{"formula": "ordered In0.8Al0.2As", "sg": "Imm2", "xc": "GGA-PBEsol", "remark": "without LO-TO splitting", "highest-frequency Γ mode without LO–TO splitting [1/cm]": 336}
{"formula": "ordered In0.5Al0.25Ga0.25S", "sg": "Cm", "xc": "LDA", "harmonic mean of the directional hole effective masses [m_e]": 0.430, "ΔH_mix relative to InAlS2 (Ima2) and InGaS2 (Ima2) [meV per atom]": 1.721}